gas-phase dissociation RhCp(CO)(py) → RhCp(py) + CO, py: pyridine by B2GP-PLYP-D3(BJ)//ωB97X-D3(BJ) (remark: not checked against measurements) => bond dissociation energy D_0 1.37 eV
gas-phase dissociation ZrF4(py) → ZrF3(py) + F, py: pyridine by PBE0-D3(BJ)//ωB97X-D3(BJ) (remark: not checked against measurements) => bond dissociation energy D_0 6.26 eV
gas-phase dissociation SiCl(NHMe) → SiCl + NHMe by B2GP-PLYP-D3(BJ)//ωB97X-D3(BJ) (remark: not checked against measurements) => bond dissociation energy D_0 4.27 eV
unimolecular gas-phase decomposition of GeH2(AsH3) to GeH2 + AsH3 by PBE0-D3(BJ)//ωB97X-D3(BJ) (remark: not checked against measurements) => bond dissociation energy D_0 0.80 eV
gas-phase bond fission of C2HF yielding C2H + F, parent molecule: fluoroacetylene by CCSD(T)//ωB97X-D3(BJ) (remark: not checked against measurements) => bond dissociation energy D_0 5.53 eV
the gas-phase dissociation SiHF2Br → SiHF2 + Br by CCSD(T)//ωB97X-D3(BJ) (remark: not checked against measurements) => bond dissociation energy D_0 4.22 eV
gas-phase dissociation GaH3(py) → GaH3 + pyridine, py: pyridine by r²SCAN-D4//ωB97X-D3(BJ) (remark: not checked against measurements) => bond dissociation energy D_0 1.02 eV
gas-phase bond fission of C5F10O yielding (CF3)2CFC(O)CF2 + F, parent molecule: perfluoro(3-methyl-2-butanone) by PBE0-D3(BJ)//ωB97X-D3(BJ) (remark: not checked against measurements) => bond dissociation energy D_0 4.54 eV
the gas-phase dissociation SiO(OH)2 → SiO(OH) + OH by r²SCAN-D4//ωB97X-D3(BJ) (remark: not checked against measurements) => bond dissociation energy D_0 5.18 eV
gas-phase dissociation SnMe3(dmae) → SnMe3 + dmae, dmae: 2-dimethylaminoethoxo by ωB97M-V//ωB97X-D3(BJ) (remark: not checked against measurements) => bond dissociation energy D_0 3.62 eV
gas-phase dissociation ZrCpCl2 → ZrCpCl + Cl by CCSD(T)//ωB97X-D3(BJ) (remark: not checked against measurements) => bond dissociation energy D_0 5.14 eV
gas-phase dissociation (CH2SiCl2)2 → C2H4Cl3Si2 (SMILES Cl[Si]1C[Si](Cl)(Cl)C1) + Cl, parent molecule: 1,1,3,3-tetrachloro-1,3-disilacyclobutane by B2GP-PLYP-D3(BJ)//ωB97X-D3(BJ) (remark: not checked against measurements) => bond dissociation energy D_0 4.70 eV
gas-phase bond fission of IrO2I yielding IrO2 + I by PBE0-D3(BJ)//ωB97X-D3(BJ) (remark: not checked against measurements) => bond dissociation energy D_0 2.63 eV
gas-phase dissociation AcOMe → CH3OCO + CH3, parent molecule: methyl acetate by PBE0-D3(BJ)//ωB97X-D3(BJ) (remark: not checked against measurements) => bond dissociation energy D_0 3.96 eV
gas-phase bond fission of CoOBr yielding CoBr + O by r²SCAN-D4//ωB97X-D3(BJ) (remark: not checked against measurements) => bond dissociation energy D_0 4.73 eV
gas-phase bond fission of SnH(OH)2 yielding Sn(OH)2 + H by r²SCAN-D4//ωB97X-D3(BJ) (remark: not checked against measurements) => bond dissociation energy D_0 1.02 eV
the gas-phase dissociation CF3CF2CHF2 → CHF2CF2 + CF3, parent molecule: 1,1,1,2,2,3,3-heptafluoropropane by r²SCAN-D4//ωB97X-D3(BJ) (remark: not checked against measurements) => bond dissociation energy D_0 3.63 eV
the gas-phase dissociation TiH2Cl → TiH2 + Cl by B2GP-PLYP-D3(BJ)//ωB97X-D3(BJ) (remark: not checked against measurements) => bond dissociation energy D_0 4.71 eV
gas-phase dissociation F2 → F + F, parent molecule: fluorine by B2GP-PLYP-D3(BJ)//ωB97X-D3(BJ) (remark: not checked against measurements) => bond dissociation energy D_0 1.33 eV
gas-phase bond fission of W(CF3)F5 yielding W(CF3)F4 + F by B2GP-PLYP-D3(BJ)//ωB97X-D3(BJ) (remark: not checked against measurements) => bond dissociation energy D_0 4.41 eV
gas-phase dissociation Cu(acac)(NCMe) → Cu(NCMe) + acac, NCMe: acetonitrile, acac: acetylacetonato by ωB97M-V//ωB97X-D3(BJ) (remark: not checked against measurements) => bond dissociation energy D_0 4.14 eV
the gas-phase dissociation SeOCl2 → SeOCl + Cl by B2GP-PLYP-D3(BJ)//ωB97X-D3(BJ) (remark: not checked against measurements) => bond dissociation energy D_0 2.17 eV
gas-phase dissociation Sn(NHMe)(NEtMe) → Sn(NEtMe) + NHMe by B2GP-PLYP-D3(BJ)//ωB97X-D3(BJ) (remark: not checked against measurements) => bond dissociation energy D_0 2.91 eV
the gas-phase dissociation GaMe3(NHMe2) → GaMe2(NHMe2) + CH3 by B2GP-PLYP-D3(BJ)//ωB97X-D3(BJ) (remark: not checked against measurements) => bond dissociation energy D_0 3.33 eV